Crystal & Space group & Case & Functional & Remark & Result \\
\hline
β-Si3N4 & P63/m & +1.5% uniaxial strain along [0001] & GFN1-xTB (tight binding) & - & hole effective mass m$_h$* harmonically averaged over directions 1.673 m₀; strain energy per atom 2.515 meV/atom; longitudinal stress in uniaxial tension (+) or compression (−) 4.726 GPa \\
ordered Na$_{0.5}$Li$_{0.5}$TaO$_3$ & Cmmm & - & DFT-r2SCAN & doubtful & hole effective mass m$_h$* harmonically averaged over directions 1.670 m₀ \\
ordered Mg$_{0.2}$Zn$_{0.8}$S$_{0.8}$Se$_{0.2}$ & R3m & -1.2% biaxial strain in the (0001) plane & DFT-PBEsol & - & hole effective mass m$_h$* harmonically averaged over directions 0.412 m₀; strain energy per atom 2.811 meV/atom; average in-plane stress (tensile positive) -1.712 GPa \\
TiSi5N8 & I-4 & - & GFN1-xTB (tight binding) & doubtful & hole effective mass m$_h$* harmonically averaged over directions 2.779 m₀ \\
ordered Si$_{0.5}$Ge$_{0.5}$ & P2$_1$/m & +2% biaxial strain in the (001) plane & DFT-PBE & doubtful: the gap is so narrow that the bands may be inverted & hole effective mass m$_h$* harmonically averaged over directions 0.113 m₀ \\
GeSi$_{11}$ & C2 & +2.25% shear strain between [100] and [010] & GFN1-xTB (tight binding) & - & hole effective mass m$_h$* harmonically averaged over directions 0.305 m₀; strain energy per atom 1.971 meV/atom; tangential stress 1.264 GPa \\
CdSn$_3$O$_4$ & P4mm & - & rev-vdW-DF2 & - & hole effective mass m$_h$* harmonically averaged over directions 0.907 m₀ \\
SnGeSi2O8 & C2 & - & MS2 & doubtful & hole effective mass m$_h$* harmonically averaged over directions 3.402 m₀ \\